{"formula": "hydroxyl-terminated monoclinic HfO2 (-111) (terminal OH: 2.3 nm⁻², bridging OH: 2.3 nm⁻², H2O: 2.3 nm⁻²)", "case": "surface Hf atom (bonded to 6 O, and to O of the adsorbate; 1.9 Å below the adsorbate-free surface's top heavy atom) beside reacted acetic acid (split into C2H3O2 (on Hf) and H (on O)), adsorbate coverage of 0.76 per nm²", "xc": "r2SCAN+rVV10", "remark": "other products may be lower", "min. Hf-O bond distance [Å]": 1.99, "maximum bond distance r_max(Hf–O) [Å]": 2.33, "Hf–O bond length to the adsorbate [Å]": 2.14}